DFT results

Formula	Symmetry	Case	Theory	Average outward displacement of the defect's nearest neighbors [Å]	Greatest distance moved by any host atom [Å]
Ti4Co7Ge6	Im-3m	neutral Co-on-Ge antisite, 34-atom cell	DFT-PBE	-0.004	0.258
ScGa2AlO6	R3	neutral Ga vacancy (site 1 of 2), 40-atom cell	DFT-PBE	0.187	0.266
SnSi4C3Ge2	P3m1, No. 156	neutral antisite Sn on the C sublattice (SnC) (site 2 of 3), 30-atom cell	DFT-PBEsol	0.470	0.682
intermetallic Be2GaTi3	P-3m1, No. 164	neutral antisite Ga on the Be sublattice (GaBe), 36-atom cell	DFT (r2SCAN)	0.036	0.572
SiO2	C2, No. 5	neutral vacancy on the O sublattice (VO) (site 3 of 5), 24-atom cell	DFT-PBE	-0.212	0.388
beta1-Cu3Al	-	neutral vacancy on the Al sublattice (VAl), 32-atom cell	DFT-PBE	-0.124	0.124
ordered Ge0.5Sn0.5O2	Cmmm, No. 65	neutral antisite Ge on the Sn sublattice (GeSn), 24-atom cell	DFT (r2SCAN)	-0.103	0.133
In3Sb	Pm-3m	neutral Sb-on-In antisite, 32-atom cell	DFT (LDA)	0.000	0.056
intermetallic TiCrCo4	F-43m, No. 216	neutral antisite Co on the Ti sublattice (CoTi), 24-atom cell	DFT-PBE	-0.033	0.083
spinel CdIn2O4	Fd-3m	neutral Cd vacancy, 28-atom cell	DFT-PBE	0.128	0.135
2H-MoTe2	P6_3/mmc, No. 194	neutral antisite Mo on the Te sublattice (MoTe), under +2% of biaxial strain in the (0001) plane, 24-atom cell	rev-vdW-DF2	-0.140	0.143
PtSeTe	P3m1, No. 156	neutral vacancy on the Te sublattice (VTe), 27-atom cell	DFT-PBE	0.014	0.097
hP12-WB2	P6_3/mmc, No. 194	neutral vacancy on the B sublattice (VB) (site 2 of 3), 48-atom cell	DFT (r2SCAN)	-0.054	0.054
Mg3Cd3S4Se2	Cm, No. 8	neutral antisite Cd on the Mg sublattice (CdMg) (next to 5 S and 1 Se), 36-atom cell	DFT-PBEsol	0.050	0.064
Hf2Se3Te	P3m1	neutral Se-on-Te antisite, 24-atom cell	PBE+D3(BJ)	-0.041	0.041
BaSrNb2O6	P4/mmm	neutral O vacancy (6-fold site), 30-atom cell	DFT-PBE	-0.018	0.067